Simulation summary

Mo in Im-3m, Pt on Mo's site at the top of the slip by 1/2[1-11] on (110) | DFT-r2SCAN (remark: not checked against measurements) | segregation energy (on the site nearest the fault plane, negative if bound) -0.982 eV | change in the fault energy per 1% of sites (estimated for a dilute random solution) -55.4 mJ/m²
GaAs in F-43m, N on As's site at the intrinsic stacking fault on (111), charge 0 | PBEsol on rescaled r²SCAN geometries (VASP) (remark: not checked against measurements) | segregation energy (on the site nearest the fault plane, negative if bound) 0.021 eV | segregation energy (on the lowest site near the fault, negative if bound) 0.009 eV
In in place of one Si atom in the top plane of the Si-terminated IrSi(011) surface, axes b < a < c | RPBE on rescaled rev-vdW-DF2 geometries (remark: the same calculation in rev-vdW-DF2 missed its lab check on pure metals; reference state: a whole plane shifted sideways, so it may depend on the slab's size) | segregation energy (from the like site 4.5 Å deep, negative if this site is favored) -1.42 eV
Cu in Fm-3m, #225, substitutional As on the Cu site at the (111) intrinsic stacking fault | DFT-r2SCAN (remark: not checked against measurements) | segregation energy (on the site nearest the fault plane, negative if bound) -0.134 eV